We ran HSE06 hybrid DFT on GaF3 [R-3c, no. 167] and found that its theoretical lowest direct bandgap is 7.77 eV and its theoretical band gap with SOC is 7.75 eV. In experiments on it, the band gap is 9.6 eV (rhombohedral) and the band gap is 9.8 eV.
When FeCl2F2 [Cmmm, no. 65] is calculated with HSE06 hybrid DFT, the theoretical lowest direct bandgap is 1.82 eV.
When La3AlSe6 [Cmc21, no. 36] is calculated with r2SCAN+rVV10, the theoretical lowest direct bandgap is 2.17 eV.
We ran r2SCAN meta-GGA on TlBi3O4I2 [Amm2] and found that its theoretical lowest direct bandgap is 2.53 eV and its theoretical band gap with SOC is 1.49 eV.